zinc blende SiC, substitutional I impurity at the C site, charge +3, no free-carrier scattering, 1e20 defects/cm³; r²SCAN + T-matrix and Boltzmann transport (remark: this method missed its lab check on dopants that give free carriers; the defect's scattering is probably a little low); mean inverse phonon lifetime at 2 THz from defect-induced force-constant changes alone: 0.11 ns⁻¹; mean inverse phonon lifetime at 3 THz from defect-induced force-constant changes alone: 0.62 ns⁻¹; mean inverse phonon lifetime at 4 THz from defect-induced force-constant changes alone: 2.4 ns⁻¹; mean inverse phonon lifetime at 6 THz from defect-induced force-constant changes alone: 27 ns⁻¹; mean inverse phonon lifetime at 8 THz from defect-induced force-constant changes alone: 190 ns⁻¹; mean inverse phonon lifetime at 12 THz from defect-induced force-constant changes alone: 110 ns⁻¹
SiCl2OCH(CH3)2 adsorbed on Si/Ti-terminated C54-TiSi2(131) (axes a < b < c); rev-vdW-DF2 (remark: this method missed its lab check; some starts fell apart, so it may be short-lived); formation energy referenced to gas-phase CH4, H2O, SiH4, HCl and H2: -2.84 eV
non-crystalline In–Ga–Zn oxide with [In]:[Ga]:[Zn] = 2:1:1, O atom (bonded to 3 In; to 4 In without the defect; 3.02 Å from the defect) at an O vacancy holding two H (charge +2; as one H on metal and a hydroxyl; the missing O was bonded to 1 In, 1 Ga and 1 Zn; nearest metals Ga at 1.8 Å, Zn at 2.1 Å, In at 2.1 Å, Ga at 3.0 Å and Zn at 3.6 Å); HSE06 on r²SCAN geometries (remark: such values missed their lab check; a learned potential made the glass; includes a lasting rearrangement of the glass); oxygen-17 quadrupolar coupling C_Q: 4.29 MHz
solid Co(C13H15)2 (C13H15 has SMILES CC(C)(C)[c-]1ccc2ccccc21), molecular crystal, space group P21/c, 2 formula units per primitive cell; r²SCAN+rVV10//rev-vdW-DF2 (remark: the same calculation in rev-vdW-DF2 missed its lab check on differences between like compounds); electronic energy change on sublimation (no vibrational terms): 146.7 kJ/mol; molar enthalpy of sublimation at T = 298 K, taken as the electronic sublimation energy minus 2RT: 141.7 kJ/mol
gaseous WO2(NH2), name: amidodioxotungsten; binary-encounter-Bethe (BEB) theory on Hartree-Fock orbitals with an ωB97M-V threshold (remark: not checked against measurements; Hartree-Fock's electronic state may differ from DFT's); Maxwellian-averaged ionization rate coefficient at an electron temperature of 2 eV: 1.4e-16 m³/s; Maxwellian-averaged ionization rate coefficient at an electron temperature of 3 eV: 1.3e-15 m³/s; Maxwellian-averaged ionization rate coefficient at an electron temperature of 5 eV: 9.2e-15 m³/s; Maxwellian-averaged ionization rate coefficient at an electron temperature of 10 eV: 5.3e-14 m³/s
reaction Ru(tmm)(CO)3* → Ru(CH2C(CH)CH2)(CO)3* + H* on Ru(0001) precovered with 10.1 H per nm², 1.59 nm² cell, tmm: trimethylenemethane; r²SCAN+rVV10//rev-vdW-DF2 (remark: the same calculation in rev-vdW-DF2 missed its lab check on clean surfaces' barriers; an adsorbed state may be short-lived; the search may have missed a lower arrangement of the layer); activation energy from the adsorbed reactant: 0.25 eV
free-standing (001) slab of antipolar orthorhombic (Pbca) ZrO2 with 6 cation layers, indexed on a 10.1 × 5.3 × 5.1 Å cell, at -3% biaxial strain, bare; r²SCAN on r²SCAN+rVV10 geometries (remark: not checked against measurements); surface energy γ (mean of both faces, relative to the equally strained crystal): 1.76 J/m2; E_rel (ref. bulk m-phase, P21/c, at zero strain): 602.5 meV per cation; bulk energy change from the unstrained monoclinic (P21/c) phase to the parent crystal at the slab's strain: 145.4 meV per cation; absolute electrostatic potential energy difference between the vacuum regions on either side of the slab: 0.00 eV
α-cristobalite SiO2(101) surface with 4.9 single silanol groups per nm², In atom (in C2H6InO3; bonded to 2 C, and to O of the surface) of the adsorbed product of the step O-InMe2* + O3 → O-InMe(CH2-OOOH)* (earlier: InMe3 binds at O-H and loses Me as CH4), coverage 0.61 per nm²; PBEsol ΔSCF on r²SCAN+rVV10 geometries (remark: not checked against measurements; the product may have lower forms); indium 3d5/2 core-electron binding energy relative to that of In bonded to 3 C in an isolated In(CH₃)₃ molecule: 0.19 eV
the reaction CH3N(CH2)CHC(CH2)O* → CH3NCHC(CH2)O* + CH2* on Ni-terminated δ-Ni2Si(100) (axes b < a < c); r²SCAN+rVV10//rev-vdW-DF2 (remark: the same calculation in rev-vdW-DF2 missed its lab check); activation energy from the adsorbed reactant: 1.11 eV
monoclinic (P21/c) ZrO2 with La on 12.5% of the cation sites and compensating vacancies on 3.12% of the O sites, with the dopants clustered on neighbouring sites, stress-free, Zr28La4O62 cell; DFT-PBEsol (remark: a more distorted form of the stress-free monoclinic phase is lower); mean static dielectric constant at fixed strain: 24.4; smallest principal component of the clamped static dielectric tensor: 21.2; intermediate principal static κ at fixed strain: 24.9; largest principal static dielectric constant at fixed strain: 27.3
wurtzite-type GaN with gadolinium substituted on 25% of the cation sites, stress-free, one quasi-random Ga36Gd12N48 cell, uniform polarization reversal through the layered hexagonal structure; r²SCAN+rVV10 (remark: 4f levels left out); VTS per cation: 25.46 Å3; saddle-point c/a ratio: 1.391; theoretical electronic band gap (at the transition state): 1.38 eV
a single Ru adatom on W(110); RPBE (remark: the same calculation in r2SCAN+rVV10 missed its lab check on barriers); lowest hopping diffusion barrier: 0.814 eV